C2ClNO in P-1, at 0.5 GPa
functional: PBEsol+D3(BJ)
remark: doubtful
hole mass (harmonic mean over directions): 3.432 m_e

Na$_8$Mo$_2$N$_4$SO$_3$ in P1, #1, pressurized to 2.5 GPa
functional: DFT (r2SCAN)
remark: doubtful
hole mass (harmonic mean over directions): 5.306 m_e

Bi4S3Te3 in Cm, +3% biaxial strain in the (0001) plane, other dimensions held
functional: DFT (LDA)
remark: doubtful: the gap is so narrow that the bands may be inverted
hole mass (harmonic mean over directions): 0.630 m_e

tin(IV) sulfide in Fd-3m, #227, pressurized to 2 GPa
functional: PBEsol+D3(BJ)
hole mass (harmonic mean over directions): 0.660 m_e

Ga$_4$Se$_3$S in Cm, #8, sheared by +0.75% between the [010] and [100] axes
functional: PBEsol+D3(BJ)
hole mass (harmonic mean over directions): 0.292 m_e

Mg$_2$YSbO$_6$ in R3, #146, sheared by +2.4% between the [0001] and [1-100] axes
functional: HSEsol
remark: doubtful
hole mass (harmonic mean over directions): 3.292 m_e

C$_{18}$H$_{10}$S$_4$ in P-1, #2, pressurized to 6 GPa
functional: SCC-DFTB+LJ (tight binding)
remark: doubtful
hole mass (harmonic mean over directions): 1.442 m_e

C4H6 in C2/m
functional: DFT (r2SCAN)
remark: doubtful
hole mass (harmonic mean over directions): 1.316 m_e